InAu2Pd9 [P4/mmm]
functional: DFT-r2SCAN
electrons per atom (filled shells, In 5p): 1.9
band centre from the Fermi level (filled shells, In 5p): -3.66 eV

Zn2AuSc3 [P4/mmm]
functional: DFT-r2SCAN
absorption of a small sphere in water (400 to 700 nm): 20 μm²/μm³
absorption of a small sphere in water (700 to 1350 nm): 8.2 μm²/μm³

GaHfPt2 [P63/mmc]
functional: DFT-r2SCAN
elastic constant (C11): 313 GPa
elastic constant (C12): 168 GPa
elastic constant (C13): 129 GPa
elastic constant (C33): 332 GPa
elastic constant (C44): 62.5 GPa

In2Au4Sr3 [C2/m]
functional: DFT-r2SCAN
bulk modulus: 53 GPa

InZnAuY [F-43m]
functional: DFT-r2SCAN
remark: metallic, and in good metals electrons carry most of the heat
electronic thermal conductivity by Wiedemann Franz at 300 K: 48 W/(m K)
bulk over shear modulus: 3.22
longitudinal sound speed: 3.63 km/s
transverse sound speed: 1.70 km/s
mean sound speed: 1.92 km/s
Debye temperature: 209 K
minimum lattice thermal conductivity: 0.52 W/(m K)

Cr4GeSe8 [R-3m]
functional: DFT-r2SCAN
formation energy: -0.63 eV per atom

C22H36N4O12 [P-1]
functional: r2SCAN+rVV10
electrons per atom (filled shells, N 2p): 3.5
band centre from the valence band top (filled shells, N 2p): -6.71 eV

AlPtRhSc [F-43m]
functional: DFT-r2SCAN
states at the Fermi level: 0.69 per eV per atom

SrNaRbBr4 [P21/m]
functional: r2SCAN+rVV10
electron effective mass: 0.40 electron masses

AuMgLaSi2 [I-4m2]
functional: DFT-r2SCAN
plasma frequency: 2.97 eV
rms Fermi velocity: 5.14 ×10⁵ m/s
resistivity times mean free path: 31.7 ×10⁻¹⁶ Ω m²
lowest plasma frequency: 2.80 eV
highest plasma frequency: 3.05 eV
resistivity times mean free path along best axis: 31.0 ×10⁻¹⁶ Ω m²

C8H15ClN4O3 [P-1]
functional: r2SCAN+rVV10
formation energy: -0.39 eV per atom

C3H8N2O6Zn [P212121]
functional: r2SCAN+rVV10 shifted to the HSE06 gap
onset of direct absorption at 1 per μm: 6.63 eV
calculated onset above band gap: 0.31 eV
onset of direct absorption at 10 per μm: 7.65 eV
direct absorption at 589 nm: 0.00 per μm
efficiency of an ideal solar cell 0.5 μm thick by direct absorption: 0.0 %